Calculated properties

Crystal, Space group, Functional, La 5d electron count per atom (filled states), Mean energy of the filled lanthanum 5d states measured from the Fermi level [eV], La 4f electron count per atom (filled states), Mean energy of the filled lanthanum 4f states measured from the Fermi level [eV], In 5s electron count per atom (filled states), Mean energy of the filled indium 5s states measured from the Fermi level [eV]
SrLaIn2, P4/mmm, r2SCAN meta-GGA, 2.2, -1.78, 0.1, -0.83, 1.4, -5.27